A (110) slab of Ti4RuFe3 in P4/mmm (thickness t = 6.3 Å) was studied in r2SCAN (remark: doubtful), where its D(E) averaged from about 0.2 eV below to about 0.2 eV above E_F equals 0.846 states/eV per atom, its spin polarisation in the vicinity of the Fermi level equals -22.76 % and its maximum local spin moment equals 2.474 Bohr magnetons.

A (101) slab of Sc3PdGa2 in P4/mmm (thickness t = 12.6 Å) was studied in PBEsol, where its D(E) averaged from about 0.2 eV below to about 0.2 eV above E_F equals 0.723 states/eV per atom.